Compound & Space group & Case & Method & Remark & Result & experimental value \\
\hline
monoclinic wolframite-type copper tungstate & P2/c, monoclinic & +1% isotropic strain within the (010) plane & HSE06 & not the ground state & ρ$_{calc}$ 7.748 g/cc & unstrained CuWO4 (distorted wolframite, P-1): density = 7.79 g/cm³ (single crystal, X-ray density, X-ray diffraction) \\
Cu3Au-type SnPt$_{3}$ & - & -1% isotropic strain within the (001) plane & r²SCAN & - & ρ$_{calc}$ 18.06 g/cc; mean NN distance 2.818 Å; minimum distance from Pt to its nearest neighbors 2.818 Å; d$_{max}$ from Pt to its first coordination shell 2.850 Å; ε$_{⊥}$ (normal to the (001) plane) 1.276 % & - \\